Co₄NiV₃Si₄ (Pm, No. 6) was studied in PET-OMat-S (machine-learned potential), where its lowest optical phonon at the zone centre (negative if imaginary) equals 121.6 cm⁻¹.
Within r²SCAN, In₄SiO₈ (C2/m, No. 12) is found to have a density of 6.038 g/cm³, a mean distance to the nearest neighbour of 1.965 Å, a lattice constant a of 13.24 Å, a lattice constant b of 3.191 Å, a lattice constant c of 10.10 Å and a β of the conventional cell of 127.5 °.
Within MS0, Heusler AlCo₂Zr is found to have a density of states within about 0.4 eV of the Fermi level of 0.428 states/eV per atom, a spin polarisation near the Fermi level of 50.41 % and a largest spin moment on one atom of 0.823 μB.
Cd3Zn2Se5 (Imm2) was studied in SevenNet-0+D3(BJ) (machine-learned potential), where its volume equals 26 Å³/atom.
Within r²SCAN, Mg2Cu2PAs (P-6m2) is found to have a density of 4.814 g/cm³, a mean distance to the nearest neighbour of 2.492 Å, a lattice constant a of 3.982 Å, a lattice constant c of 7.072 Å and a mean distance from the Mg site to its 12 nearest neighbours of 2.901 Å.
Within PBEsol, B₆P₅Sb (Cm, No. 8) is found to have a hole mass (harmonic mean over directions) of 0.291 m_e.
Fe6AlGe (P4/mmm) was studied in HSE06, where its formation energy equals -0.1 eV/atom.
MgCd3ZnS3Se2 (P1) (P1 order with 47% unlike pairs) was studied in HSE06, where its calculated band gap equals 2.2 eV.
PbNi₄Ca₄ (C2/m, No. 12) was studied in r2SCAN+rVV10, where its formation energy equals -0.2 eV/atom.
Within r²SCAN, ilmenite-type SnZnO₃ (R3̄, No. 148) (under +2.25% shear between [112̄0] and [0001]) is found to have an onset of strong absorption (10 per μm) of 3.790 eV, a reflectance at 589 nm of 12.74 %, a refractive index at 589 nm of 2.110, an extinction coefficient at 589 nm of 0.001, a refractive index at 193 nm of 2.145 and an extinction coefficient at 193 nm of 0.687.
Within AM05, akimotoite (MgSiO₃) (+3% (112̄0) biaxial strain, out-of-plane dimension fixed) is found to have a calculated band gap of 5.4 eV. In the lab, unstrained MgSiO3 (enstatite, Pbca) shows a band gap of 8.8 eV (300 K, normal-incidence specular reflectance).
Cu2CdSnS2Se2 (Pc) was studied in PET-MAD-S 1.6 (machine-learned potential), where its formation energy equals -0.5 eV/atom.
Within HSE12s, VZrHfSe₆ (R3, No. 146) (cell parameters taken from HfZrVS₆) is found to have a largest spin moment on one atom of 1.841 μB.
Cr4Ru (I4/m) (-1% biaxial strain in the (100) plane) was studied in r²SCAN, where its volume equals 12 Å³/atom.
VCu3 (P63/mmc) was studied in PBEsol+SOC (remark: not the ground state; doubtful: it includes the strain energy of another functional's geometry), where its energy relative to the Fm-3m structure equals 56.15 meV/atom.
Within SCAN, an ultrathin sheet of C₃NH₅Br (remark: doubtful) is found to have a hole mass (harmonic mean over directions) of 4.725 m_e.